Zn at the In position (site 2 of 3) in monoclinic In₃Ga₅N₈ [Cm] (1 in 6) was studied in optB88-vdW (remark: doubtful: it includes the strain energy of another functional's geometry), where its energy of substitution equals 0.89 eV. Within r2SCAN+rVV10, a neutral Se vacancy (site 5 of 6) in monoclinic W₃ReS₂Se₆ [Pm] (24-atom cell, from the pure elements) is found to have an E_f of 2.17 eV. Within SOGGA, LiVOsSn [F-43m] is found to have a volume of 14.4 Å³/atom. The (010) surface of orthorhombic Ti₃Ir₂NiIn₂Al [Amm2] (19.0 Å film) was studied in r2SCAN-L (remark: doubtful: it includes the strain energy of another functional's geometry), where its surface energy per unit area equals 1.71 J m⁻².